DFT results

Ba4CdO5 in I4/m, on the lattice of Ba4SrO5 by HSE06 => calculated band gap 3.3 eV
Co6InSb in P4/mmm by HSE12s => calculated band gap 0.0 eV
Nb-Co-Ga compound NbCoGa in P-62m, in the NbCoSn lattice by OFR2 => calculated band gap 0.0 eV
BaYAgSe3 in Cmcm, +2% biaxial strain in the (001) plane, other dimensions held by r2SCAN => calculated band gap 1.7 eV